First-principles data

## bare W(110), reaction HfI4 → HfI3* + I* at a full inhibitor layer of (dimethylamino)trimethylsilane (bound by SiMe3(NMe2) → SiC5H14N* + ½ H2; 2.0 per nm²), 1.48 nm² cell, gas at 10 Pa
transition-state theory on rev-vdW-DF2//r2SCAN+rVV10 results
remark: not checked against measurements; from a constrained structure, not a true saddle; the inhibitors move aside, over an unknown barrier; the rate leaves out the wait in a deeper state, so may be far too fast; the top may be a constrained point on the way into the layer; with estimated vibrations
log10 of the net rate per site in s⁻¹, ignoring competing reactions (150 °C): 0.6
log10 of the net rate per site in s⁻¹, ignoring competing reactions (250 °C): -0.2
log10 of the net rate per site in s⁻¹, ignoring competing reactions (350 °C): -2.3

## a-Si3N4 surface bearing 4.3 NH2 groups and 4.3 NH groups per nm², reaction N-H* + WOCl4 → N-WCl4(OH)*, at a gas pressure of 10 Pa, in a 1.16 nm² simulation cell
transition-state theory on optB88-vdW//r2SCAN+rVV10 results
remark: r2SCAN+rVV10 missed its lab check on sticking probabilities; includes a surface proton's move; its edge-sharing tetrahedra may be unusually reactive; one patch of a glass that a learned potential made; other bonds change too; the product can fall back, so it assumes a further step that takes 1 s; the slab has a lower form
log10 of the net rate per site in s⁻¹, ignoring competing reactions (150 °C): -4.8
log10 of the net rate per site in s⁻¹, ignoring competing reactions (250 °C): -3.8
log10 of the net rate per site in s⁻¹, ignoring competing reactions (350 °C): -3.2
log10 of the net rate per site in s⁻¹, ignoring competing reactions (450 °C): -4.1

## methylated a-SiO2 (SiOCH model) with 2.8 Si-CH3 and 1.4 OH per nm², reaction CF3COOH → C2HO2F3(CH3)* (in which the surface's Si-C bond parts, with what it took from the surface in brackets), at a gas pressure of 10 Pa, in a 1.45 nm² simulation cell
transition-state theory on ωB97M-V//r2SCAN+rVV10 results
remark: r2SCAN+rVV10 missed its lab check on sticking probabilities; one patch of a glass that a learned potential made; the slab may have a lower form; with estimated vibrations
log10 of the net rate per site in s⁻¹, ignoring competing reactions (150 °C): -26.4
log10 of the net rate per site in s⁻¹, ignoring competing reactions (250 °C): -21.6
log10 of the net rate per site in s⁻¹, ignoring competing reactions (350 °C): -18.3
log10 of the net rate per site in s⁻¹, ignoring competing reactions (450 °C): -15.9

## bare amorphous Al2O3, reaction MoCl5 → MoCl4* + Cl* at a full inhibitor layer of (dimethylamino)trimethylsilane (bound by SiMe3(NMe2) → SiC4H12N* + CH3*; 0.9 per nm²), 1.11 nm² cell, gas at 10 Pa
transition-state theory on optB88-vdW//r2SCAN+rVV10 results
remark: not checked against measurements; an unconfirmed saddle; one patch of a glass that a learned potential made; the product can fall back, so it assumes a further step that takes 1 s; with estimated vibrations
log10 of the net rate per site in s⁻¹, ignoring competing reactions (250 °C): -0.8
log10 of the net rate per site in s⁻¹, ignoring competing reactions (400 °C): -3.4
log10 of the net rate per site in s⁻¹, ignoring competing reactions (550 °C): -5.3

## clean (100) surface of TiN, reaction Zr(NMe2)4 → C8H23N4Zr* + H* (by C-H scission, on the surface's metal atoms; Zr(NMe2)4 = tetrakis(dimethylamido)zirconium) at a full inhibitor layer of butanethiol (bound by BuSH → C4H9S* + ½ H2; 5.6 per nm²), at a gas pressure of 10 Pa, in a 1.78 nm² simulation cell
transition-state theory on r2SCAN+rVV10 results
remark: not checked against measurements; from a constrained structure, not a true saddle; the final products' energy is unknown; the inhibitors move aside, over an unknown barrier; the reference layer relaxed to a lower form; with estimated vibrations
log10 of the net rate per site in s⁻¹, ignoring competing reactions (150 °C): -56.9
log10 of the net rate per site in s⁻¹, ignoring competing reactions (250 °C): -47.5
log10 of the net rate per site in s⁻¹, ignoring competing reactions (350 °C): -41.1

## bare Ru(0001), reaction Ru(tmm)(CO)3 → C7H5O3Ru* + H* (by C-H scission; Ru(tmm)(CO)3 = tricarbonyl(trimethylenemethane)ruthenium) at a full inhibitor layer of 3-hexyne (bound by hexyne → C6H9* + ½ H2; 3.2 per nm²), less one molecule per cell,, 1.57 nm² cell, gas at 10 Pa
transition-state theory on r2SCAN+rVV10 results
remark: not checked against measurements; assumes that the H is carried off; with estimated vibrations
log10 of the net rate per site in s⁻¹, ignoring competing reactions (150 °C): -8.2
log10 of the net rate per site in s⁻¹, ignoring competing reactions (250 °C): -6.9
log10 of the net rate per site in s⁻¹, ignoring competing reactions (350 °C): -6.0

## a-HfO2 with a surface OH coverage of 6.7 per nm², reaction O-H* + Hf(MeCp)2Me2 → O-Hf(MeCp)Me2* + MeCpH (Hf(MeCp)2Me2 = dimethylbis(methylcyclopentadienyl)hafnium) at a full inhibitor layer of bis(dimethylamino)dimethylsilane (bound by SiMe2(NMe2)2 + H* → SiC4H12N* + C2H7N; 1.7 per nm²), less one molecule per cell,, at a gas pressure of 10 Pa, in a 1.19 nm² simulation cell
transition-state theory on rev-vdW-DF2//r2SCAN+rVV10 results
remark: not checked against measurements; a surface atom is drawn up, over an unknown barrier; an unconfirmed saddle; one patch of a glass that a learned potential made; with estimated vibrations
log10 of the net rate per site in s⁻¹, ignoring competing reactions (150 °C): -16.4
log10 of the net rate per site in s⁻¹, ignoring competing reactions (250 °C): -13.8
log10 of the net rate per site in s⁻¹, ignoring competing reactions (350 °C): -12.0